Calculated properties

BuSH adsorbed on amorphous HfO2 with 6.7 OH per nm², coverage 0.84 per nm², intact / r²SCAN+rVV10 (remark: one small patch, and a learned potential made the glass) / length of the shortest adsorbate-to-surface S-Hf bond: 2.99 angstrom / largest S-C bond length change, adsorbed minus free molecule: 0.011 angstrom